| Compound | Case | Theory | Remark | H binding energy (positive if bound) relative to interstitial H 2.3 Å into amorphous SiO$_{2}$, Fermi level at the VBM of Si [eV] | Binding energy of H referenced to interstitial H (2.3 Å into the amorphous SiO$_{2}$), Fermi energy at mid-gap of Si, positive = bound [eV] |
|---|---|---|---|---|---|
| hydrogen–oxygen-vacancy complex in the vicinity of the Si(001)–SiO$_{2}$ interface | a-SiO$_{2}$ side of interface 1, d = 0.5 Å | HSE | one site in one model; not checked against measurements | 0.76 | 0.76 |